Calculated properties

Crystal & Space group & Functional & Result \\
\hline
orthorhombic Sc₂Ni₃ & Cmce & DFT-r2SCAN & E_f -0.44 eV/atom \\
tetragonal HoLa₂O₄Cl & P4/mmm & SevenNet-0 (machine-learned potential) & C11 134.4 GPa; C12 54.33 GPa; C13 24.68 GPa; C33 98.39 GPa; C44 -3.03 GPa \\